Calculated properties

monoclinic GdGa3O6 (space group C2/m, monoclinic) by MACE-MPA-0 (machine-learned potential) (remark: without LO-TO splitting) -> top optical phonon 718 cm⁻¹
rhombohedral ordered Sc0.5In0.5N (space group R-3m, rhombohedral) by GGA-PBE -> hole mass (harmonic mean over directions) 0.424 m_e